First-principles data

Within r²SCAN, Pt3TeSSe4 (space group Cm) (remark: doubtful: it includes the strain energy of another functional's geometry) is found to have an enthalpy of formation of -0.43 eV/atom. Within SCAN, orthorhombic Pb₃SnTi₂O₉ (space group Pmm2, #25) (remark: doubtful: it includes the strain energy of another functional's geometry) is found to have an enthalpy of formation of -2.28 eV/atom. cubic YNi (space group Pm-3m, #221) was studied in r2SCAN+rVV10 (remark: doubtful: it includes the strain energy of another functional's geometry), where its enthalpy of formation equals -0.34 eV/atom. monoclinic AuScI₄ (space group C2/m, #12) was studied in GGA-PBE (remark: doubtful: it includes the strain energy of another functional's geometry), where its enthalpy of formation equals -0.91 eV/atom. Within GGA-PBEsol, tetragonal Ba₂FeNbO₆ (space group P4/mmm, #123) (remark: not the ground state) is found to have an enthalpy of formation of -2.59 eV/atom. monoclinic Ga₂Al₅As₇ (space group C2, #5) (ordered, space group C2, 48% unlike pairs) was studied in GGA-PBEsol, where its enthalpy of formation equals -0.39 eV/atom. cubic ZnSnN₂ (space group F-43m, #216) was studied in PET-OMat-S+D3(BJ) (machine-learned potential), where its enthalpy of formation equals 0.00 eV/atom. monoclinic PtPd₄NiSi₃ (space group Pm, #6) was studied in r²SCAN (remark: doubtful: it includes the strain energy of another functional's geometry), where its enthalpy of formation equals -0.60 eV/atom. monoclinic TiNbVSi₆ (space group P2, #3) was studied in r²SCAN, where its enthalpy of formation equals -0.49 eV/atom. Within GGA-PBE, monoclinic Ti₂GeO₆ (space group C2, #5) is found to have an enthalpy of formation of -2.53 eV/atom. tetragonal CdZnO₂ (space group P-4m2, #115) was studied in GGA-PBE, where its enthalpy of formation equals -1.19 eV/atom. Within GGA-PBEsol, cubic GdMn₂ (space group F-43m, #216) (remark: not the ground state) is found to have an enthalpy of formation of 0.16 eV/atom. PtCoNi2Ge2Si2 (space group Pm) was studied in GGA-PBEsol, where its enthalpy of formation equals -0.49 eV/atom. Zn3Sn5O8 (space group P4mm) was studied in PBE+D3(BJ), where its enthalpy of formation equals -1.20 eV/atom. Within GGA-PBE, tetragonal WMoCuAl₅ (space group P4/mmm, #123) is found to have an enthalpy of formation of -0.20 eV/atom. Within SevenNet-0 (machine-learned potential), monoclinic BAlAsSb (space group Pm, #6) is found to have an enthalpy of formation of 0.09 eV/atom. trigonal GaSc₂N₃ (space group P-3m1, #164) was studied in GGA-PBEsol, where its enthalpy of formation equals -1.43 eV/atom. rhombohedral K₂TaNbO₆ (space group R3m, #160) was studied in RPBE, where its enthalpy of formation equals -2.53 eV/atom. Hf2ZrNbO8 (space group Pmm2) was studied in GGA-PBEsol (remark: doubtful: it includes the strain energy of another functional's geometry), where its enthalpy of formation equals -3.31 eV/atom. monoclinic Sn₂OH₂ (space group C2/m, #12) was studied in r²SCAN (remark: doubtful: it includes the strain energy of another functional's geometry), where its enthalpy of formation equals -0.29 eV/atom. hexagonal Y₃CdAlS₇ (space group P6₃, #173) was studied in PW91 (remark: doubtful: it includes the strain energy of another functional's geometry), where its enthalpy of formation equals -1.63 eV/atom. Within LDA, tetragonal PtAgGa₄ (space group P4/mmm, #123) (remark: doubtful: it includes the strain energy of another functional's geometry) is found to have an enthalpy of formation of -0.04 eV/atom. monoclinic GaScO₃ (space group Cm, #8) was studied in GGA-PBEsol, where its enthalpy of formation equals -2.72 eV/atom. Within GGA-PBE, monoclinic YSc₂AlN₄ (space group Cm, #8) (remark: doubtful: it includes the strain energy of another functional's geometry) is found to have an enthalpy of formation of -1.62 eV/atom.